At the HSE06 on r²SCAN geometries level, an O atom (bonded to 3 Ga at 1.90 to 1.92 Å) in amorphous InGaZnO4 (cooled at 3 K/ps) (defect-free, quenched sample 2) (remark: such values missed their lab check; a learned potential made the glass) shows a quadrupole coupling C_Q of ¹⁷O of 6.49 MHz.